DFT results

Al4SeS3 in P-3m1, P-3m1 order with 0% unlike pairs | PBE+D3(BJ) | formation energy: -0.85 eV per atom